Calculated properties

r2SCAN+rVV10//rev-vdW-DF2 run on dissociation of adsorbed Al(N(CH₃)₂)I into adsorbed Al(N(CH₃)₂) and adsorbed I on the Al-terminated Al₃Ti(110) surface (remark: the same calculation in rev-vdW-DF2 missed its lab check) finished: activation barrier from the adsorbed reactant = 1.13 eV
r2SCAN+rVV10//rev-vdW-DF2 run on I transfer from adsorbed SiI₂OC(CH₃)(CHC(CH₃)(O)) to the Si-terminated (011) surface of MnP-type RhSi (lattice constants b < a < c) to form SiIOC(CH₃)(CHC(CH₃)(O))* and I* (remark: the same calculation in rev-vdW-DF2 missed its lab check; the barrier may be too low, as DFT didn't follow the whole path) finished: activation barrier from the adsorbed reactant = 0.48 eV
rev-vdW-DF2 run on reaction Zr(N(CH3)2)2* → Zr(CH3NCH2)(N(CH3)2)* + H* on Si-terminated ZrSi2(021) (axes c < a < b) (remark: this method missed its lab check; the barrier may be too low, as DFT didn't follow the whole path) finished: activation barrier from the adsorbed reactant = 1.00 eV
optB88-vdW//rev-vdW-DF2 run on the reaction Ti(CH3CH(CH3)O)4(NH)* → Ti(CH3CH(CH3)O)3(NH)* + CH3CH(CH3)O* on N/Ti-terminated TiN(100) (remark: the same calculation in rev-vdW-DF2 missed its lab check) finished: activation barrier from the adsorbed reactant = 1.00 eV
r2SCAN+rVV10//rev-vdW-DF2 run on surface decomposition of PF₃* to PF₂* + F* on the Si termination of Mo₃Si(110) (remark: the same calculation in rev-vdW-DF2 missed its lab check) finished: activation barrier from the adsorbed reactant = 0.97 eV, energy of the transition state relative to the gas-phase reactant = -0.71 eV
rev-vdW-DF2 run on ALD surface step Ni(CH₃CH(CH₂)NC(CH₃)NCH(CH₃)CH₃)* → Ni* + CH₃CH(CH₂)NC(CH₃)NCH(CH₃)CH₃* on the Al/Ni-terminated NiAl(110) slab (remark: this method missed its lab check; the saddle has no imaginary mode on a rigid slab) finished: activation barrier from the adsorbed reactant = 0.42 eV
rev-vdW-DF2 run on the reaction Ru(acac)* → Ru(CH3C(O)CHC(CH2)O)* + H* on Ru(10-15), acac: acetylacetonate (remark: this method missed its lab check) finished: activation barrier from the adsorbed reactant = 0.33 eV
RPBE//rev-vdW-DF2 run on Ta(CH₃O)(NH)* dissociation into Ta(NH)* + CH₃O* on the nitrogen-terminated (101̄1) surface of ε-TaN finished: activation barrier from the adsorbed reactant = 1.28 eV
RPBE//rev-vdW-DF2 run on the reaction CF3CHO* → CF3CO* + H* on Ir(211) finished: activation barrier from the adsorbed reactant = 0.26 eV, energy of the transition state relative to the gas-phase reactant = -0.77 eV
r2SCAN+rVV10//rev-vdW-DF2 run on reaction HCl* → Cl* + H* on Ni/Si-terminated NiSi(111) precovered with 2.6 Si per nm², 1.16 nm² cell (remark: the same calculation in rev-vdW-DF2 missed its lab check on clean surfaces' barriers) finished: activation barrier from the adsorbed reactant = 0.19 eV, reverse activation barrier from the separately adsorbed products = 1.72 eV, energy of the transition state relative to the gas-phase reactant = -0.06 eV, energy of the transition state less that on the clean surface, both relative to the gas = 0.22 eV
rev-vdW-DF2 run on carbon-depositing step CCN* → CN* + C* on aluminum-terminated Al₃Ta(110) (remark: this method missed its lab check; the saddle has no imaginary mode on a rigid slab; the barrier may be too low, as DFT didn't follow the whole path) finished: activation barrier from the adsorbed reactant = 2.04 eV
RPBE//rev-vdW-DF2 run on surface decomposition of SiH₂CH₃* to SiHCH₃* + H* on the Si termination of NbSi₂(101̄2) (remark: further bonds break past the saddle) finished: activation barrier from the adsorbed reactant = 0.06 eV
RPBE//rev-vdW-DF2 run on the reaction MoH(NH3)Cp2* → MoH(NH2)Cp2* + H* on Mo/N-terminated β-Mo2N(001) finished: activation barrier from the adsorbed reactant = 0.94 eV
r2SCAN+rVV10//rev-vdW-DF2 run on surface decomposition of CH₃CH₂CH₂* to CH₃CH₂CH* + H* on the Al termination of RuAl(100) (remark: the same calculation in rev-vdW-DF2 missed its lab check) finished: activation barrier from the adsorbed reactant = 1.89 eV
rev-vdW-DF2 run on CNH₂(ads) → CNH(ads) + H(ads) on RhAl(110) with mixed Al/Rh termination (remark: this method missed its lab check; a much lower path may exist) finished: activation barrier from the adsorbed reactant = 1.36 eV
optB88-vdW//rev-vdW-DF2 run on reaction MoCpN* → Mo(Cp)* + N* on Mo(110) (remark: the same calculation in rev-vdW-DF2 missed its lab check) finished: activation barrier from the adsorbed reactant = 0.96 eV
rev-vdW-DF2 run on elementary step CO₂* → CO* + O* on O-covered Rh(111) with 9.9 preadsorbed O atoms per nm², 1.01 nm² cell (remark: this method missed its lab check on clean surfaces' barriers; the layer rearranges into a higher form than its reference, and a lower one may exist; the search may have missed a lower arrangement of the layer) finished: activation barrier from the adsorbed reactant = 2.29 eV, reverse activation barrier from the separately adsorbed products = 0.91 eV, energy of the transition state relative to the gas-phase reactant = 2.08 eV, energy of the transition state less that on the clean surface, both relative to the gas = 1.77 eV
rev-vdW-DF2 run on HCHO(ads) → HCO(ads) + H(ads) on HfN(100) with mixed Hf/N termination (remark: this method missed its lab check; the program warned about an electronic state) finished: activation barrier from the adsorbed reactant = 1.06 eV, energy of the transition state relative to the gas-phase reactant = -1.31 eV
rev-vdW-DF2 run on the reaction Pt(PF3)4* → Pt(PF3)3* + PF3* on Si-terminated PtSi(011) (axes b < a < c) (remark: this method missed its lab check; DFT didn't follow the whole path) finished: activation barrier from the adsorbed reactant = 0.45 eV, energy of the transition state relative to the gas-phase reactant = -0.07 eV
RPBE//rev-vdW-DF2 run on elementary step CHCHCCHCHC* + * → CCHCHC* + C₂H₂* on Co(0001) finished: activation barrier from the adsorbed reactant = 0.87 eV
r2SCAN+rVV10//rev-vdW-DF2 run on CH₂NH(ads) → CHNH(ads) + H(ads) on CoSi(100) with mixed Co/Si termination (remark: the same calculation in rev-vdW-DF2 missed its lab check; the slab's lower magnetic state isn't used) finished: activation barrier from the adsorbed reactant = 0.84 eV, energy of the transition state relative to the gas-phase reactant = -1.41 eV
optB88-vdW//rev-vdW-DF2 run on surface decomposition of SiH₂CH₂CHCH₂* to SiHCH₂CHCH₂* + H* on the Si termination of NiSi₂(111) (remark: the same calculation in rev-vdW-DF2 missed its lab check; the saddle is mainly another motion than the bond's breaking) finished: activation barrier from the adsorbed reactant = 0.68 eV
r2SCAN+rVV10//rev-vdW-DF2 run on breakup of surface-bound HN(CH₃)₂ into surface-bound N(CH₃)₂ and H fragments on (021)-oriented, Si-terminated C49 TiSi₂ (crystal axes chosen so that a < c < b) (remark: the same calculation in rev-vdW-DF2 missed its lab check) finished: activation barrier from the adsorbed reactant = 0.97 eV, energy of the transition state relative to the gas-phase reactant = -0.27 eV
optB88-vdW//rev-vdW-DF2 run on bond scission of adsorbed CH₃C(CH₂)O that gives CH₃C(CH)O* and H* on copper (111) (remark: the same calculation in rev-vdW-DF2 missed its lab check) finished: activation barrier from the adsorbed reactant = 1.19 eV
RPBE//rev-vdW-DF2 run on bond scission of adsorbed CCO that gives C2* and O* on nickel (111) finished: activation barrier from the adsorbed reactant = 2.76 eV
rev-vdW-DF2 run on surface reaction SiH₃SiHSiH₃_ads → SiH₃SiH_ads + SiH₃_ads on TaSi₂(101̄2), Si termination (remark: this method missed its lab check; an adsorbate has partly split; the saddle has no imaginary mode on a rigid slab; the saddle is mainly another motion than the bond's breaking; further bonds break past the saddle) finished: activation barrier from the adsorbed reactant = 0.31 eV
optB88-vdW//rev-vdW-DF2 run on dissociation of CH₃NH* into CH₂NH* and H* on Si-terminated hexagonal MoSi₂(101̄1) (remark: the same calculation in rev-vdW-DF2 missed its lab check) finished: activation barrier from the adsorbed reactant = 1.46 eV
r2SCAN+rVV10//rev-vdW-DF2 run on the reaction CH3C* → CH2C* + H* on Al/Ir-terminated IrAl(110) (remark: the same calculation in rev-vdW-DF2 missed its lab check) finished: activation barrier from the adsorbed reactant = 0.81 eV
RPBE//rev-vdW-DF2 run on I atom transfer from adsorbed SiBrI₃ to the Si-terminated (112) surface of tetragonal WSi₂, leaving SiBrI₂* (remark: an adsorbate has partly split) finished: activation barrier from the adsorbed reactant = 0.03 eV
r2SCAN+rVV10//rev-vdW-DF2 run on surface decomposition of MoF₃* to MoF₂* + F* on the Si termination of Mo₅Si₃(110) (remark: the same calculation in rev-vdW-DF2 missed its lab check) finished: activation barrier from the adsorbed reactant = 0.19 eV
rev-vdW-DF2 run on dissociation of adsorbed SiF₂I₂ into adsorbed SiF₂I and an adsorbed I atom on Ni-terminated δ-Ni₂Si(100) (axes b < a < c) (remark: this method missed its lab check) finished: activation barrier from the adsorbed reactant = 0.26 eV, energy of the transition state relative to the gas-phase reactant = -1.19 eV
optB88-vdW//rev-vdW-DF2 run on scission of chemisorbed CNH into adsorbed CN and adsorbed H on CsCl-type RuSi(110) with Ru/Si termination (remark: the same calculation in rev-vdW-DF2 missed its lab check) finished: activation barrier from the adsorbed reactant = 1.24 eV